DFT results

compound, space group, functional, result
KCa2YBr8, P2/m, r2SCAN+rVV10, computed min. direct gap 4.44 eV
hexagonal NdTbH₂I₄, "P-6m2, #187", r2SCAN+rVV10, average Bader volume per Nd atom 18.7 Å^3; average Bader volume per Tb atom 16.5 Å^3; average Bader volume per H atom 8.4 Å^3; average Bader volume per I atom 42.0 Å^3
orthorhombic Y₃PtSi₃, "Imm2, #44", r²SCAN, net spin moment 0.0 μB/atom
monoclinic NiSiSe₃, "C2/m, #12", r2SCAN+rVV10, elastic constant C44 20.2 GPa; elastic constant C55 6.2 GPa; elastic constant C66 8.8 GPa; elastic constant C15 1.8 GPa; elastic constant C25 -1.6 GPa; elastic constant C35 -2.7 GPa
tetragonal ZnIn₄Ga, "I422, #97", r²SCAN, shear elastic modulus 6.4 GPa; modulus of elasticity 18.5 GPa; transverse contraction ratio 0.44; theoretical density 7.15 g/cm^3; inverse volume compressibility 47.5 GPa; universal anisotropy factor AU 1.6
trigonal RbLiRhF₆, "P312, #149", r²SCAN, shortest Rh–F distance 1.92 Å; shortest Li–F distance 2.05 Å; shortest Rb–F distance 2.77 Å
triclinic C₁₀H₉Cl₂N₃Zn, "P-1, #2", r2SCAN+rVV10, formation energy -0.2 eV atom⁻¹
triclinic BaAsF₅, "P-1, #2", HSE06, computed min. direct gap 7.10 eV; computed Eg^SOC 6.97 eV
rhombohedral Cs₂CuU₃O₁₂, "R-3m, #166", r²SCAN, formation energy -2.6 eV atom⁻¹
cubic HfPdAuIn, "F-43m, #216", r²SCAN, unscreened intraband plasma energy 5.25 eV; lowest bulk plasmon energy 12.68 eV; plasmonic quality factor −ε1/ε2 at 633 nm 0.16; solar absorptance αs (opaque) 45 %; daylight transmittance of a 10 nm film 35 %; ⟨ε2^inter⟩ (800–2500 nm) 24
rhombohedral In₄SnS₈ (stannum indium sulfide), "R3m, #160", r²SCAN, electron DOS mass mde 0.16 m₀; conduction band effective density of states Nc at room temperature 1.6e+18 cm⁻³; ΔE to next CB 0.69 eV; hole effective mass 2.5 m₀; DOS effective mass m*_DOS (holes) 12 m₀; valence band effective density of states Nv at room temperature 9.9e+20 cm⁻³
tetragonal Mg₃₀MnTiO₃₂, "P4/mmm, #123", r2SCAN+U, shortest Mg–O distance 2.05 Å; shortest Mn–O distance 2.16 Å; shortest Ti–O distance 2.16 Å
hexagonal BaAuZn, "P-6m2, #187", r²SCAN, CIELAB lightness 81; a* value -2; CIELAB b* 4; C* (CIELAB color) 5
monoclinic Ti₅VC₆, "C2/m, #12", r²SCAN, Ti 3d contribution to N(EF) in states per eV per Ti atom 0.23; V 3d contribution to N(EF) in states per eV per V atom 0.66; C 2p contribution to N(EF) in states per eV per C atom 0.14
cubic MgAgAuIn, "F-43m, #216", r²SCAN, computed energy band gap 0.0 eV
monoclinic In₇Sn₃Bi₂, "P2/m, #10", r²SCAN, CIELAB lightness 93; a* value 0.00; CIELAB b* 0.00; C* (CIELAB color) 1